Simulation summary

Q: What does CCSD(T) embedded in RPA+ give for migration of the N_O–V_O pair in wurtzite beryllia (q=+1) (remark: this method missed its lab check)?
A: The migration barrier (within the (0 0 1) plane) is 2.53 eV.

Task: estimate the r²SCAN result for the (310) surface of Pd2Se [C2/c] (ending in PdSe over Pd).
Answer: outer atoms move out from slab middle (Se) -0.40 Å and outer atoms move out from slab middle (Pd) -0.14 Å

Task: estimate the HSE result for the (102) facet of tetragonal CdHg₂MgSe₄ [I4̄2m, tetragonal] (CdHg2MgSe4-terminated, with CdHg2MgSe4 beneath, from the bulk band edges).
Answer: electron affinity 5.03 eV

Task: estimate the HSE result for the V_In defect in CuAu-ordered In₀.₅Al₀.₅As [P4̄m2, tetragonal].
Answer: transition level above valence band (-2/-3) 1.17 eV and transition level below conduction band (-2/-3) 0.35 eV

Task: estimate the r²SCAN result for the (010) facet of orthorhombic magnesium orthovanadate (Mg₃V₂O₈) [Cmce, orthorhombic] (terminated by half a layer of MgO₂, with VO₂ beneath, from the bulk band edges).
Answer: ionization potential 8.78 eV

Q: What does r²SCAN give for the interchange of one Mn atom and one Sb atom in Cu2Sb-type dimanganese antimonide (charge: 0)?
A: The energy to exchange two nearby atoms is 2.44 eV.

Task: estimate the r²SCAN result for the V_Cu⁰ defect in tetragonal chalcocite (cuprous sulfide) (copper-rich environment).
Answer: unrelaxed formation energy 0.32 eV

Task: estimate the r2SCAN+rVV10 result for the (011) facet of monoclinic C₅H₆N₃NaO₇ [P2₁/m, monoclinic] (terminated by half a layer of H, with O, half a layer of H and Na beneath, from the bulk band edges).
Answer: ionization potential 6.10 eV

Q: What does HSE give for a disordered solid solution of Bi₁.₈₇₅As₀.₁₂₅S₃ [Pnma, orthorhombic]?
A: The calculated band gap with spin-orbit coupling is 1.54 eV and the calculated least direct gap is 2.18 eV.

Task: estimate the r2SCAN+rVV10 with HSE06 band edges result for the Tm_In defect in rhombohedral ZrIn₃Sc₃Se₈ [R3̄m, rhombohedral] (at the defect's most favorable μ limit) (remark: further charges may be stable).
Answer: formation energy with Fermi level in mid gap 2.05 eV

Q: What does r2SCAN+rVV10 with HSE06 band edges give for the Zn_Mg defect in zinc blende magnesium selenide (at the defect's most favorable μ limit)?
A: The formation energy with Fermi level in mid gap is 0.15 eV.

Q: What does r²SCAN give for the (0001) surface of DyMn6Sn6 [P6/mmm] (ending in 2 Sn over Sn and, on the other side, ending in Sn over 3 Mn)?
A: The mean surface energy is 0.84 J/m² and the mean tensile surface stress averaged over directions is 1.5 N/m.